Calculated properties

Mg2AlSi3 (space group #123) | DFT (r2SCAN) | magnetic moment per atom 0.0 μB per atom
YPdGe2 (space group Immm) | DFT (r2SCAN) | root mean square Fermi velocity 5.42 10⁵ m/s | plasma frequency anisotropy ωp,max/ωp,min 1.68